Relaxed structures from a DFT study of Cu on Si's site at the C core of the Frank partial of vacancy type in SiC (P63mc)

They can include metastable forms and reference structures, such as a clean host or a free molecule. Learned potentials proposed many of the starting structures, and made any amorphous part.

The defect in the dipole's cell (C360CuSi359, net moment 1 μB), relaxed in r2SCAN:
720
Lattice="15.9459 -19.0004 0.0069 16.0182 19.0004 0.1043 0 0 12.3107" pbc="T T T"
C 15.937 -9.072 0.032
C 14.2 -6.491 0.047
C 21.252 -8.984 0.053
Si 19.473 -8.427 0.05
C 19.482 -6.54 0.071
Si 15.985 -5.93 0.066
Si 21.238 -5.861 0.075
C 16.035 -4.059 0.1
C 21.254 -3.995 0.094
C 10.726 -3.734 0.057
Si 17.798 -3.436 0.107
Si 12.56 -3.348 0.095
C 17.875 -1.563 0.146
Si 21.359 -0.912 0.149
C 8.974 2.868 0.117
Si 10.726 3.75 0.146
Si 21.246 3.989 0.145
Si 16.029 4.056 0.147
C 10.685 5.607 0.112
Si 7.108 5.766 0.066
C 21.273 5.849 0.106
C 16.007 5.929 0.12
Si 12.455 6.376 0.114
Si 17.768 6.571 0.114
C 7.125 7.671 0.062
C 12.467 8.254 0.094
C 17.767 8.463 0.091
Si 10.66 8.687 0.085
Si 15.991 9.079 0.09
C 10.664 10.567 0.065
C 12.703 -1.52 0.176
Si 10.998 -0.885 0.218
Si 16.135 -0.936 0.155
C 16.121 0.929 0.186
Si 14.385 1.548 0.196
Si 19.537 1.552 0.218
C 14.289 3.408 0.154
C 19.489 3.422 0.153
C 11.014 0.906 0.264
C 21.273 0.917 0.301
Si 9.193 1.032 0.349
C 25.257 0.462 1.348
C 8.017 -3.362 1.397
Si 4.461 -2.289 1.442
C 4.391 -0.404 1.433
Si 0.783 0.325 1.442
C 16.778 -16.749 1.483
C 18.614 -14.187 1.53
C 13.231 -14.038 1.506
Si 15.03 -13.488 1.52
C 15.042 -11.569 1.546
C 9.73 -11.103 1.519
Si 13.286 -10.826 1.538
C 7.946 -8.396 1.501
Si 11.518 -8.158 1.539
C 6.169 -5.684 1.48
Si 7.978 -5.256 1.457
C 2.627 -2.917 1.456
Si 24.229 -1.102 1.54
C 30.886 -0.305 1.547
Si 27.184 0.531 1.483
C 6.33 2.526 1.523
Si 2.662 2.887 1.489
Si 20.4 -13.489 1.554
C 20.397 -11.564 1.577
Si 18.605 -10.985 1.566
C 18.597 -9.087 1.583
C 13.269 -8.934 1.555
C 23.925 -8.739 1.602
Si 16.83 -8.453 1.578
Si 22.118 -8.298 1.597
C 16.846 -6.564 1.602
C 22.119 -6.43 1.611
C 11.527 -6.277 1.555
Si 18.612 -5.933 1.613
Si 13.345 -5.839 1.588
Si 23.867 -5.707 1.601
C 18.649 -4.06 1.64
C 13.405 -3.989 1.632
C 23.845 -3.887 1.598
Si 15.187 -3.42 1.644
Si 20.399 -3.402 1.641
Si 9.832 -3.058 1.595
Si 25.499 -2.974 1.594
C 29.11 -2.933 1.57
Cu 6.239 0.485 1.558
C 27.363 2.52 1.567
Si 29.186 3.026 1.582
Si 8.004 3.357 1.631
Si 23.875 3.799 1.578
C 8.038 5.256 1.617
C 23.93 5.644 1.59
Si 25.752 6 1.604
Si 9.773 6.112 1.643
Si 20.412 6.507 1.643
C 9.799 7.992 1.626
Si 7.981 8.384 1.605
C 15.122 8.422 1.633
C 20.416 8.389 1.622
Si 23.993 8.716 1.609
Si 13.329 8.942 1.629
Si 18.654 9.077 1.625
C 13.32 10.842 1.608
C 18.642 10.975 1.608
Si 11.512 11.301 1.602
Si 22.202 11.408 1.604
Si 16.858 11.632 1.605
C 11.497 13.216 1.59
C 16.841 13.551 1.587
Si 13.219 14.089 1.583
Si 18.638 14.173 1.582
Si 14.972 16.756 1.561
C 15.279 -1.555 1.691
C 20.491 -1.541 1.682
Si 13.553 -0.921 1.712
Si 18.732 -0.936 1.69
C 13.551 0.922 1.739
C 18.693 0.929 1.746
Si 16.956 1.562 1.724
C 11.671 3.316 1.693
C 16.892 3.438 1.689
C 22.089 3.359 1.689
Si 13.404 3.989 1.687
Si 18.638 4.056 1.687
C 13.367 5.839 1.658
C 18.638 5.931 1.656
Si 15.122 6.536 1.655
C 9.944 -1.221 1.759
Si 11.809 1.503 1.781
Si 22.166 1.515 1.879
C 8.717 -0.206 2.02
C 7.417 -0.681 2.578
Si 24.477 1.275 2.834
Si 7.204 -2.584 2.907
Si 3.531 0.305 2.942
C 14.037 -16.691 3.013
Si 15.87 -16.096 3.025
Si 12.381 -13.3 3.048
Si 8.85 -7.864 3.04
C 8.84 -5.969 3.018
Si 5.315 -4.955 3.013
C 5.357 -3.012 2.981
C 1.686 -0.323 2.986
C 28.056 -0.27 3.046
C 3.575 2.254 3.021
Si 5.385 2.99 3.036
C 15.911 -14.169 3.056
Si 17.71 -13.548 3.072
C 17.716 -11.628 3.099
C 12.383 -11.387 3.073
Si 15.942 -10.967 3.091
Si 21.26 -10.87 3.127
Si 10.637 -10.576 3.062
C 15.936 -9.072 3.11
C 21.252 -8.984 3.132
C 10.603 -8.686 3.071
Si 14.18 -8.369 3.101
Si 19.473 -8.427 3.128
Si 24.799 -8.035 3.142
C 14.2 -6.491 3.125
C 19.482 -6.54 3.149
C 24.802 -6.165 3.14
Si 15.985 -5.93 3.144
Si 10.667 -5.59 3.094
Si 26.523 -5.266 3.136
C 10.718 -3.725 3.14
Si 22.993 -3.314 3.137
C 26.494 -3.336 3.13
Si 28.159 -2.333 3.104
C 23.156 -1.418 3.111
Si 29.956 0.356 3.083
C 24.695 3.092 3.096
Si 26.542 3.323 3.115
C 5.361 4.936 3.107
C 26.599 5.245 3.139
Si 7.109 5.769 3.145
Si 23.072 6.326 3.14
C 7.124 7.672 3.145
C 23.075 8.199 3.147
C 10.664 10.567 3.144
C 21.304 10.841 3.145
C 15.974 10.98 3.149
Si 14.175 11.553 3.144
Si 19.539 11.585 3.144
C 14.148 13.494 3.126
C 19.53 13.503 3.125
Si 15.929 14.188 3.121
C 15.9 16.115 3.104
Si 17.725 16.751 3.092
Si 21.238 -5.861 3.152
C 16.035 -4.059 3.178
C 21.255 -3.995 3.171
Si 17.798 -3.436 3.185
Si 12.554 -3.347 3.173
C 17.873 -1.563 3.224
C 12.682 -1.518 3.247
Si 16.134 -0.935 3.231
Si 21.359 -0.912 3.227
C 8.975 2.867 3.181
C 14.288 3.408 3.23
C 19.489 3.422 3.23
Si 10.723 3.748 3.219
Si 21.246 3.989 3.223
Si 16.028 4.056 3.224
C 10.685 5.607 3.188
C 21.273 5.849 3.184
C 16.007 5.929 3.197
Si 12.454 6.375 3.192
Si 17.768 6.571 3.191
C 12.467 8.254 3.172
C 17.767 8.463 3.169
Si 10.66 8.687 3.163
Si 21.32 8.952 3.157
Si 15.99 9.078 3.168
Si 10.968 -0.887 3.291
C 11.007 0.902 3.333
C 16.118 0.93 3.26
Si 14.38 1.549 3.268
Si 19.538 1.552 3.295
C 21.274 0.917 3.378
Si 9.189 1.027 3.444
Si 6.272 0.289 4.278
C 25.257 0.462 4.426
Si 7.978 -5.252 4.543
C 8.011 -3.358 4.487
C 2.63 -2.9 4.53
Si 4.46 -2.304 4.505
C 4.462 -0.35 4.458
Si 0.772 0.326 4.522
C 16.774 -16.749 4.563
C 18.611 -14.188 4.611
C 13.231 -14.038 4.584
Si 15.03 -13.488 4.598
Si 20.393 -13.483 4.64
C 15.041 -11.569 4.624
C 9.729 -11.104 4.597
Si 18.603 -10.984 4.646
Si 13.286 -10.826 4.616
C 13.268 -8.934 4.633
C 7.946 -8.395 4.58
Si 11.517 -8.156 4.616
C 11.527 -6.275 4.632
C 6.168 -5.685 4.559
C 29.109 -2.933 4.649
Si 24.229 -1.102 4.618
C 30.881 -0.306 4.63
Si 27.184 0.531 4.562
C 6.325 2.322 4.563
C 27.363 2.52 4.645
Si 2.656 2.887 4.559
Si 14.971 16.755 4.639
C 20.394 -11.562 4.664
C 18.597 -9.086 4.661
C 23.926 -8.74 4.681
Si 16.83 -8.453 4.655
Si 22.119 -8.298 4.676
C 16.847 -6.564 4.679
C 22.12 -6.431 4.689
Si 18.612 -5.933 4.69
Si 13.345 -5.838 4.665
Si 23.868 -5.707 4.679
C 18.649 -4.061 4.717
C 13.404 -3.987 4.708
C 23.845 -3.887 4.676
Si 15.187 -3.42 4.721
Si 20.399 -3.401 4.718
Si 9.823 -3.031 4.681
Si 25.499 -2.974 4.672
Si 29.185 3.025 4.66
Si 8.024 3.314 4.702
Si 23.875 3.798 4.656
C 8.025 5.225 4.693
C 23.93 5.644 4.667
C 13.368 5.839 4.735
C 18.638 5.931 4.734
Si 25.752 5.999 4.681
Si 9.773 6.101 4.719
Si 15.122 6.536 4.732
Si 20.412 6.507 4.721
C 9.796 7.984 4.704
Si 7.981 8.383 4.684
C 15.122 8.422 4.711
C 20.416 8.389 4.7
Si 23.993 8.717 4.687
Si 13.329 8.942 4.707
Si 18.654 9.077 4.703
C 13.32 10.842 4.686
C 18.642 10.975 4.686
Si 11.512 11.301 4.681
Si 22.202 11.407 4.682
Si 16.859 11.634 4.683
C 11.497 13.216 4.669
C 16.843 13.556 4.664
Si 13.219 14.089 4.661
Si 18.641 14.175 4.658
C 15.274 -1.554 4.765
C 20.492 -1.541 4.759
Si 13.546 -0.92 4.785
Si 18.733 -0.936 4.766
C 13.552 0.922 4.811
C 18.692 0.929 4.822
Si 16.955 1.562 4.798
C 11.67 3.314 4.766
C 16.892 3.438 4.766
C 22.089 3.359 4.766
Si 13.403 3.987 4.763
Si 18.638 4.056 4.764
C 9.945 -1.191 4.861
Si 11.809 1.499 4.854
Si 22.165 1.514 4.957
C 8.762 -0.079 5.099
C 7.296 -0.561 5.588
Si 24.476 1.275 5.912
Si 7.184 -2.517 5.96
Si 3.549 0.314 6.022
C 14.037 -16.691 6.092
Si 15.869 -16.096 6.104
C 15.909 -14.17 6.135
Si 17.708 -13.55 6.15
Si 12.38 -13.3 6.126
Si 10.637 -10.576 6.139
C 10.603 -8.686 6.148
Si 8.85 -7.862 6.119
C 8.841 -5.966 6.097
Si 5.318 -4.949 6.09
C 5.351 -3 6.053
C 1.709 -0.321 6.052
C 28.055 -0.27 6.125
C 3.577 2.246 6.096
Si 5.388 2.929 6.114
C 17.714 -11.63 6.177
C 12.383 -11.387 6.15
Si 15.941 -10.968 6.169
Si 21.262 -10.872 6.205
C 15.937 -9.072 6.187
C 21.254 -8.986 6.211
Si 14.181 -8.369 6.178
Si 19.474 -8.428 6.206
Si 24.8 -8.036 6.22
C 14.202 -6.491 6.201
C 19.483 -6.541 6.227
C 24.802 -6.165 6.218
Si 15.986 -5.93 6.22
Si 21.238 -5.861 6.23
Si 10.668 -5.584 6.169
Si 26.523 -5.266 6.214
C 21.255 -3.995 6.249
C 10.718 -3.718 6.215
Si 22.993 -3.313 6.214
C 26.494 -3.336 6.208
Si 28.159 -2.332 6.183
C 23.155 -1.417 6.189
Si 29.956 0.356 6.163
C 24.695 3.092 6.174
Si 26.541 3.323 6.194
C 5.374 4.889 6.165
C 26.599 5.245 6.217
Si 7.112 5.754 6.221
Si 23.072 6.326 6.218
C 7.125 7.661 6.22
C 23.074 8.199 6.224
C 17.767 8.463 6.247
Si 10.659 8.684 6.24
Si 21.32 8.953 6.235
Si 15.991 9.079 6.246
C 10.664 10.565 6.221
C 21.304 10.843 6.224
C 15.975 10.982 6.226
Si 14.176 11.554 6.221
Si 19.54 11.586 6.221
C 14.149 13.495 6.203
C 19.532 13.508 6.202
Si 15.931 14.189 6.2
C 15.905 16.118 6.181
Si 17.729 16.753 6.172
C 16.036 -4.059 6.253
Si 17.798 -3.436 6.261
Si 12.556 -3.344 6.25
C 17.874 -1.563 6.299
C 12.694 -1.516 6.328
Si 16.135 -0.936 6.305
Si 21.359 -0.912 6.304
C 16.12 0.929 6.335
Si 14.384 1.549 6.342
C 8.982 2.865 6.267
C 14.288 3.408 6.306
C 19.489 3.422 6.308
Si 10.729 3.747 6.297
Si 21.245 3.989 6.301
Si 16.028 4.056 6.301
C 10.686 5.604 6.265
C 21.273 5.849 6.261
C 16.007 5.929 6.275
Si 12.455 6.375 6.27
Si 17.768 6.571 6.269
C 12.467 8.253 6.25
Si 10.984 -0.878 6.372
C 11.041 0.911 6.425
Si 19.536 1.552 6.372
C 21.272 0.917 6.456
Si 9.227 1.027 6.528
Si 6.322 0.256 7.38
C 8.008 -3.326 7.549
C 4.484 -0.35 7.529
C 25.256 0.462 7.504
C 16.779 -16.75 7.64
C 6.171 -5.677 7.635
Si 7.977 -5.234 7.613
C 2.633 -2.899 7.609
Si 4.463 -2.303 7.586
Si 0.788 0.327 7.6
Si 27.183 0.531 7.64
C 6.339 2.3 7.642
Si 2.659 2.884 7.643
C 18.614 -14.193 7.686
C 13.23 -14.038 7.662
Si 15.029 -13.488 7.676
Si 20.401 -13.507 7.711
C 15.04 -11.569 7.702
C 20.399 -11.578 7.734
C 9.729 -11.103 7.674
Si 18.605 -10.99 7.722
Si 13.286 -10.826 7.694
C 18.599 -9.09 7.738
C 13.269 -8.934 7.71
Si 16.831 -8.455 7.733
C 7.945 -8.396 7.656
Si 11.518 -8.156 7.692
C 11.529 -6.275 7.706
Si 13.347 -5.839 7.741
Si 25.499 -2.974 7.749
C 29.112 -2.932 7.726
Si 24.228 -1.102 7.695
C 30.892 -0.305 7.705
C 27.363 2.52 7.723
Si 29.185 3.026 7.739
Si 23.875 3.799 7.733
C 23.93 5.644 7.745
C 11.498 13.216 7.746
C 16.845 13.557 7.742
Si 13.22 14.09 7.739
Si 18.643 14.176 7.737
Si 14.975 16.756 7.718
C 23.926 -8.743 7.757
Si 22.12 -8.298 7.753
C 16.847 -6.565 7.757
C 22.12 -6.43 7.766
Si 18.612 -5.933 7.768
Si 23.868 -5.706 7.757
C 18.649 -4.061 7.795
C 13.408 -3.989 7.782
C 23.845 -3.887 7.754
Si 15.19 -3.42 7.797
Si 20.398 -3.401 7.796
Si 9.826 -3.026 7.756
C 15.286 -1.556 7.841
C 20.491 -1.541 7.836
Si 18.732 -0.936 7.843
Si 8.031 3.312 7.781
C 11.676 3.319 7.847
C 16.891 3.438 7.844
C 22.089 3.359 7.844
Si 13.408 3.99 7.842
Si 18.638 4.055 7.842
C 8.026 5.22 7.773
C 13.369 5.84 7.813
C 18.637 5.931 7.811
Si 25.752 6 7.759
Si 9.774 6.099 7.797
Si 15.124 6.537 7.81
Si 20.412 6.507 7.798
C 9.796 7.982 7.781
Si 7.981 8.379 7.761
C 15.122 8.423 7.789
C 20.416 8.389 7.778
Si 23.992 8.716 7.764
Si 13.329 8.943 7.785
Si 18.654 9.078 7.781
C 13.32 10.842 7.764
C 18.643 10.977 7.764
Si 11.512 11.301 7.758
Si 22.204 11.412 7.759
Si 16.86 11.635 7.761
C 9.961 -1.192 7.944
Si 13.562 -0.919 7.861
C 13.572 0.923 7.892
C 18.691 0.928 7.9
Si 11.838 1.506 7.934
Si 16.954 1.562 7.877
Si 22.164 1.514 8.034
C 8.768 -0.104 8.184
C 7.318 -0.58 8.684
Si 7.194 -2.517 9.048
Si 24.476 1.275 8.989
C 5.357 -2.997 9.133
C 1.724 -0.321 9.132
Si 3.57 0.314 9.111
C 14.039 -16.691 9.169
Si 15.873 -16.096 9.183
C 15.911 -14.17 9.211
Si 17.709 -13.552 9.228
Si 12.38 -13.3 9.204
C 12.383 -11.387 9.228
Si 15.941 -10.968 9.246
Si 10.637 -10.576 9.216
C 10.604 -8.686 9.224
Si 8.851 -7.862 9.192
C 8.844 -5.967 9.165
Si 10.671 -5.589 9.242
Si 5.32 -4.946 9.169
C 28.058 -0.269 9.201
Si 29.96 0.357 9.239
C 3.585 2.244 9.176
Si 5.396 2.923 9.198
C 5.378 4.884 9.242
C 17.715 -11.632 9.253
Si 21.262 -10.873 9.278
C 15.937 -9.073 9.265
C 21.254 -8.986 9.285
Si 14.181 -8.369 9.256
Si 19.474 -8.428 9.283
Si 24.8 -8.036 9.297
C 14.201 -6.491 9.279
C 19.483 -6.541 9.304
C 24.802 -6.166 9.295
Si 15.986 -5.93 9.298
Si 21.238 -5.861 9.308
Si 26.524 -5.265 9.291
C 16.036 -4.059 9.332
C 21.254 -3.995 9.327
C 10.728 -3.726 9.284
Si 17.798 -3.436 9.339
Si 12.564 -3.347 9.324
Si 22.992 -3.313 9.292
C 26.494 -3.336 9.285
Si 28.16 -2.332 9.26
C 23.155 -1.417 9.266
C 8.986 2.865 9.348
C 24.695 3.092 9.251
Si 26.541 3.323 9.271
C 26.599 5.245 9.294
C 10.687 5.606 9.344
Si 7.113 5.754 9.3
C 21.273 5.849 9.339
Si 23.072 6.326 9.295
Si 12.456 6.376 9.348
Si 17.768 6.571 9.347
C 7.125 7.661 9.297
C 23.075 8.199 9.301
C 12.467 8.254 9.328
C 17.767 8.464 9.324
Si 10.659 8.684 9.318
Si 21.32 8.954 9.312
Si 15.991 9.079 9.324
C 10.664 10.565 9.298
C 21.305 10.844 9.3
C 15.976 10.983 9.304
Si 14.176 11.554 9.299
Si 19.541 11.588 9.299
C 14.151 13.496 9.281
C 19.535 13.509 9.28
Si 15.933 14.191 9.278
C 15.908 16.12 9.26
Si 17.735 16.754 9.254
C 17.876 -1.563 9.378
C 12.716 -1.521 9.4
Si 11.017 -0.881 9.44
Si 16.136 -0.936 9.385
Si 21.358 -0.912 9.382
C 16.123 0.929 9.418
Si 14.387 1.548 9.427
C 14.289 3.408 9.387
C 19.488 3.421 9.385
Si 10.734 3.75 9.377
Si 21.245 3.989 9.378
Si 16.029 4.056 9.38
C 16.007 5.929 9.353
C 11.062 0.911 9.494
C 21.272 0.917 9.534
Si 19.536 1.551 9.45
Si 9.259 1.035 9.586
Si 6.315 0.296 10.54
C 8.029 -3.361 10.62
C 4.503 -0.347 10.63
C 25.257 0.462 10.581
C 16.783 -16.749 10.717
C 13.231 -14.038 10.739
C 7.946 -8.395 10.732
C 6.173 -5.679 10.713
Si 7.985 -5.251 10.686
C 2.639 -2.895 10.69
Si 4.474 -2.3 10.672
Si 0.792 0.326 10.68
Si 27.184 0.531 10.717
C 6.343 2.314 10.74
Si 2.667 2.882 10.729
C 18.615 -14.192 10.762
Si 15.03 -13.488 10.753
Si 20.398 -13.493 10.785
C 15.041 -11.569 10.779
C 20.396 -11.567 10.804
C 9.73 -11.103 10.752
Si 18.604 -10.986 10.797
Si 13.286 -10.826 10.771
C 18.597 -9.087 10.815
C 13.269 -8.934 10.787
C 23.926 -8.74 10.834
Si 16.83 -8.453 10.811
Si 22.119 -8.298 10.83
Si 11.518 -8.157 10.77
C 16.846 -6.564 10.835
C 22.12 -6.431 10.843
C 11.528 -6.277 10.784
Si 18.612 -5.933 10.846
Si 13.346 -5.839 10.82
Si 23.868 -5.707 10.834
C 23.845 -3.887 10.831
Si 9.844 -3.049 10.825
Si 25.499 -2.974 10.827
C 29.112 -2.932 10.803
Si 24.228 -1.102 10.773
C 30.892 -0.304 10.78
C 27.363 2.52 10.8
Si 29.186 3.026 10.816
Si 23.875 3.799 10.811
C 23.93 5.644 10.823
Si 25.752 6 10.837
Si 7.981 8.382 10.838
Si 23.993 8.717 10.841
C 13.32 10.842 10.841
C 18.643 10.977 10.841
Si 11.512 11.301 10.835
Si 22.204 11.411 10.837
Si 16.86 11.636 10.839
C 11.498 13.216 10.823
C 16.847 13.558 10.82
Si 13.22 14.09 10.816
Si 18.646 14.179 10.816
Si 14.975 16.757 10.796
C 18.648 -4.06 10.873
C 13.407 -3.989 10.863
Si 15.19 -3.42 10.876
Si 20.398 -3.401 10.874
C 15.284 -1.556 10.923
C 20.491 -1.541 10.915
Si 13.559 -0.921 10.944
Si 18.732 -0.936 10.923
Si 8.028 3.317 10.864
C 11.673 3.318 10.93
C 16.892 3.438 10.923
C 22.089 3.359 10.921
Si 13.407 3.989 10.922
Si 18.638 4.055 10.92
C 8.025 5.224 10.851
C 13.369 5.84 10.891
C 18.638 5.931 10.889
Si 9.773 6.101 10.876
Si 15.123 6.536 10.888
Si 20.412 6.507 10.876
C 9.796 7.984 10.859
C 15.122 8.422 10.866
C 20.416 8.389 10.855
Si 13.329 8.943 10.862
Si 18.655 9.078 10.859
C 10.019 -1.217 11
C 13.564 0.922 10.977
C 18.693 0.928 10.979
Si 11.826 1.505 11.019
Si 16.956 1.562 10.957
Si 22.165 1.514 11.112
C 8.827 -0.192 11.195
C 7.482 -0.711 11.543
Si 7.214 -2.546 12.114
Si 24.477 1.275 12.067
C 14.038 -16.691 12.246
C 8.843 -5.972 12.247
Si 5.322 -4.944 12.247
C 5.368 -2.993 12.213
C 1.716 -0.321 12.208
Si 3.588 0.31 12.222
Si 15.873 -16.096 12.259
C 15.912 -14.169 12.288
Si 17.711 -13.549 12.304
Si 12.381 -13.3 12.281
C 17.716 -11.629 12.33
C 12.383 -11.387 12.306
Si 15.942 -10.968 12.323
Si 10.638 -10.576 12.294
C 10.604 -8.687 12.303
Si 14.181 -8.369 12.334
Si 8.851 -7.865 12.272
Si 10.671 -5.595 12.323
Si 28.16 -2.332 12.337
C 23.155 -1.417 12.344
C 28.057 -0.27 12.278
Si 29.959 0.356 12.315
C 3.591 2.25 12.261
Si 5.402 2.955 12.307
C 24.695 3.092 12.329
Si 26.542 3.323 12.348
C 5.367 4.922 12.306
C 15.906 16.118 12.337
Si 17.735 16.754 12.335
Si 21.261 -10.871 12.355
Si 24.8 -8.035 12.374
C 24.802 -6.165 12.372
Si 26.523 -5.265 12.369
Si 22.993 -3.314 12.37
C 26.494 -3.336 12.363
C 26.599 5.245 12.372
Si 23.072 6.326 12.373
C 23.075 8.2 12.379
Si 21.32 8.953 12.389
C 21.305 10.842 12.377
C 15.975 10.981 12.38
Si 14.176 11.554 12.376
Si 19.541 11.588 12.377
C 14.149 13.495 12.358
C 19.536 13.509 12.358
Si 15.932 14.19 12.356
